compound, theory, O-H bond length of the adsorbed species [Å]
CH₂CH₂OH/W(110) adsorption system, rev-vdW-DF2, 0.98
CH₂CH₂OH/Ru(0001) adsorption system, rev-vdW-DF2, 0.98